| Formula | Symmetry | Functional | Magnetic moment [μB/atom] |
|---|---|---|---|
| LiVNi2Sb2 | R3m | PBEsol | 0.00 |
| La2YC6 | C2/m | r²SCAN | 0.00 |
| Co1 Ni4 Th1 | Amm2, #38 | r²SCAN | 0.41 |
| Au2 Bi3 Pd1 | P6$_{3}$/mcm, #193 | r²SCAN | 0.00 |
| CsMoCl3 | Cmcm | r2SCAN+U+rVV10 | 0.00 |
| YMnAl | Amm2 | r²SCAN | 0.33 |
| RbBaRuO4 | P4/nmm | r²SCAN | 0.00 |
| Cr2 Cu1 Fe3 S8 | Imm2, #44 | r²SCAN | 0.73 |